Calculated properties

r2SCAN+D3(BJ)-ATM run on YIr₂P₂ in P4/nmm finished: formation energy per atom = -1.13 eV per atom
r²SCAN run on ZrTi₂TaN in P4/mmm finished: D_calc = 8.115 g/cm^3, mean NN distance = 2.287 angstrom, mean separation ⟨d⟩ between titanium and its 2 closest neighbors = 2.077 angstrom, mean separation ⟨d⟩ between zirconium and its 2 closest neighbors = 2.264 angstrom